Task: estimate the PBEsol with ACBN0's U's result for CuCdO2 (C2/m).
Answer: mean U of the most electronegative anion's p shell by ACBN0 3.3 eV